With mBJ, we obtain for YSc2InN4 [Pmmm] (remark: doubtful) a directionally averaged hole effective mass (harmonic mean) of 0.642 m_0.
With DFT (r2SCAN), we obtain for cubic MgZrIrAl [F-43m, cubic] a directionally averaged hole effective mass (harmonic mean) of 0.602 m_0, a GH of 67.95 GPa, a Hill-averaged Young's modulus of 177.3 GPa, a single-crystal elastic constant C11 of 200.2 GPa and a single-crystal elastic constant C12 of 127.0 GPa.
Calculations on trigonal KGeO6I [P312, trigonal] with DFT (PBEsol) (remark: doubtful) yield a directionally averaged hole effective mass (harmonic mean) of 5.253 m_0.
Calculations on orthorhombic Cd2Mg2SSe3 [Amm2, orthorhombic] with r²SCAN-L yield a directionally averaged hole effective mass (harmonic mean) of 0.455 m_0.
With DFT (r2SCAN), we obtain for orthorhombic InAl3P2Sb2 [Cmm2, orthorhombic] a directionally averaged hole effective mass (harmonic mean) of 0.263 m_0.
Calculations on Mg2PbSiPAs3 [P1] with r²SCAN+rVV10 yield a directionally averaged hole effective mass (harmonic mean) of 0.245 m_0.
Calculations on monoclinic Rb2Ra2S3 [C2/m, monoclinic] with DFT (PBEsol) (remark: doubtful) yield a directionally averaged hole effective mass (harmonic mean) of 1.045 m_0.
With vdW-DF-cx, we obtain for monoclinic BaAlSiN3 [P21, monoclinic] a directionally averaged hole effective mass (harmonic mean) of 0.948 m_0.
Calculations on tetragonal AgGaGeO4 [I-4, tetragonal] with mTASK (remark: doubtful) yield a directionally averaged hole effective mass (harmonic mean) of 3.556 m_0.
Calculations on tetragonal KNaMg2Bi2 [P4mm, tetragonal] with DFT (LDA) (remark: doubtful: the gap is so narrow that the bands may be inverted) yield a directionally averaged hole effective mass (harmonic mean) of 0.069 m_0.
With DFT (r2SCAN), we obtain for BeZn3S4 [P-43m] a directionally averaged hole effective mass (harmonic mean) of 0.478 m_0 and a Γ-point frequency of the computational cell's topmost phonon branch of 489.9 cm-1.
Calculations on orthorhombic Mg5STe4 [Imm2, orthorhombic] with DFT (LDA) yield a directionally averaged hole effective mass (harmonic mean) of 0.575 m_0.